Calculated properties

r2SCAN meta-GGA run on substitutional Sb on the W site in amorphous WN, mean over sites (remark: a learned potential made the glass) finished: net atomic charge of Sb from Bader analysis = 0.98 e, volume assigned to antimony by Bader partitioning of the charge density = 16.9 Å³, magnetic moment of the antimony atom, m(Sb) = 0.0 μ_B, minimum interatomic distance to Sb = 2.12 Å
r2SCAN meta-GGA run on interstitial Sb in amorphous Si₃N₄, charge -1, mean over cells' lowest sites (remark: a learned potential made the glass; the guest binds to a flaw of the glass in some cells) finished: net atomic charge of Sb from Bader analysis = 0.45 e, net spin moment = 0 μ_B
r2SCAN meta-GGA run on Ta (Im-3m), Sb on Ta's site at the top of the slip by 1/2[1-11] on (110) finished: Bader charge on Sb at the site closest to the fault plane = -1.03 e, nearest-neighbor distance of Sb on the site nearest the fault plane = 2.878 Å, net atomic charge of Sb from Bader analysis, far from the fault = -1.01 e, shortest bond length of Sb in the bulk-like region away from the fault = 2.93 Å, V_rel (far from the fault) = 2.7 Å³
r2SCAN on r2SCAN+rVV10 geometries run on bare GaSb (110) substrate, surface Sb atom (bonded to 3 Ga; level with the surface's top heavy atom; one of 6 alike) finished: ground-state Bader charge of Sb = -0.29 e
r2SCAN meta-GGA run on interstitial Sb in amorphous Ta₃₆Si₁₄N₅₀, relaxed from the largest voids, mean over sites (remark: a learned potential made the glass) finished: Bader charge of Sb at the saddle point of the lowest-barrier hop = 0.04 e, volume assigned to antimony by Bader partitioning at the transition state of the lowest-activation-energy hop = 23.5 Å³, magnetic moment of Sb at the saddle point of the lowest-barrier hop = 0.0 μ_B, distance between Sb and the closest neighboring atom at the saddle point of the lowest-barrier jump = 2.30 Å
r2SCAN meta-GGA run on Pt (Fm-3m), substitutional Sb on the Pt site at the (111) intrinsic stacking fault finished: Bader charge on Sb at the site closest to the fault plane = 1.10 e, nearest-neighbor distance of Sb on the site nearest the fault plane = 2.802 Å, net atomic charge of Sb from Bader analysis, far from the fault = 1.14 e, shortest bond length of Sb in the bulk-like region away from the fault = 2.795 Å, V_rel (far from the fault) = 4.3 Å³
r2SCAN on r2SCAN+rVV10 geometries run on gaseous antimony tribromide (SbBr3), Sb atom (bonded to 3 Br), isolated molecule finished: ground-state Bader charge of Sb = 1.33 e, final-state Bader charge of Sb, including the core-hole charge = 1.40 e
r2SCAN (VASP) run on Al (Fm-3m), Sb on Al's site at the coherent twin boundary on (111) finished: Bader charge on Sb at the site closest to the fault plane = -1.5 e, distance from Sb on the site closest to the fault plane to its nearest Al neighbor = 2.901 Å, Sb off-site displacement (site nearest the fault plane) = 0.00 Å, net atomic charge of Sb from Bader analysis, far from the fault = -1.5 e, shortest nearest-neighbour distance d(Sb–Al) at a site remote from the fault = 2.902 Å, Sb off-site displacement (far from the fault plane) = 0.00 Å